Calculated properties

cubic IrAl [Pm$\bar{3}$m], free-standing 1.47 nm diameter [100] nanowire, Al$_{19}$Ir$_{19}$ per period, 38 atoms in total
functional: r2SCAN meta-GGA
share of the bulk's bonds lost in the ideal cut (bonds of up to 3.11 Å): 17 %
share of undercoordinated atoms in the ideal cut: 58 %

Si, defect pair of substitutional Sn and substitutional Pt, μ$_{tot}$(q = +2) = 0 μB, μ$_{tot}$(q = +1) = 1 μB
functional: DD-r2SCAN
remark: from an extrapolated curve; such barriers missed their lab check, and real ones can be far lower
classical capture barrier from the configuration-coordinate curves (electron capture at charge +2): 1.97 eV

Mo(PF$_{3}$)$_{2}$ on tetragonal MoSi$_{2}$(112) with Si termination
functional: rev-vdW-DF2
net Bader charge on the adsorbate: -0.13 e
work function change on adsorption (one adsorbate per 1.24 nm²): 0.61 eV
highest harmonic wavenumber of the adsorbate: 837 cm-1

amorphous InGaZnO$_{4}$ (a-InGaZnO$_{4}$), O atom (bonded to 3 In; to 3 In and 1 Ga without the defect; 2.53 Å from the defect) at an O vacancy (charge +2; the missing O was bonded to 2 In and 2 Zn; nearest metals Zn at 2.1 Å, In at 2.3 Å, In at 2.4 Å, Zn at 2.6 Å and Ga at 3.2 Å)
functional: r2SCAN meta-GGA
remark: not checked against measurements; a learned potential made the glass; without the cell's charged background, about 0.2 eV higher per unit of positive charge; with the core hole its sign may differ
initial-state O 1s binding-energy shift (relative to its element's mean in the defect-free film): 0.85 eV
initial-state O 1s binding-energy shift (relative to the same atom without the defect): 0.62 eV

a-SiO$_{2}$ (4.1 OH/nm²), Zr atom (in a molecule with no bond to the surface; bonded to 4 N) of intact adsorbed Zr(NEtMe)4, adsorbed at an areal density of 0.69/nm²
functional: r2SCAN+rVV10
remark: one small patch, and a learned potential made the glass; the surface is metastable, as it has a lower form; at best metastable, as a reacted form is lower
shortest bond length Zr-N: 2.02 Å
longest bond length Zr-N: 2.16 Å
height above the adsorbate-free surface's top heavy atom: 2.2 Å

bond scission in a free Pb(OH)$_{2}$ molecule to form Pb(OH) and OH
functional: B2GP-PLYP-D3(BJ)//ωB97X-D3(BJ)
remark: not checked against measurements
bond dissociation energy at 0 K: 3.40 eV

porous organosilicate glass (SiCOH) with a CH3:Si ratio of 2:3 (Si$_{27}$C$_{18}$O$_{45}$H$_{54}$ model), reaction Si-CH3 + NH3 → Si-NH2 + CH4 of one molecule with one Si-CH3 bond, one bond chosen as representative, 1.84 Å long, coordination 3 O + 1 C at the attacked Si and 3 H + 1 Si at the leaving C, angles to the bond at that C 111°, 111°, 112°
functional: r2SCAN+rVV10
remark: the glass is a bond-switching model
calculated gap of the cell at Γ (before the molecule comes): 6.22 eV
calculated gap of the cell at Γ (with the molecule beside it, before it reacts): 5.25 eV
calculated gap of the cell at Γ (at the transition state): 4.24 eV
calculated gap of the cell at Γ (in the product): 5.47 eV

PH3 adsorbed on Ru(0001)
functional: r2SCAN+rVV10//rev-vdW-DF2
remark: the same calculation in rev-vdW-DF2 missed its lab check; some starts fell apart, so it may be short-lived
adsorption energy (negative if bound): -1.85 eV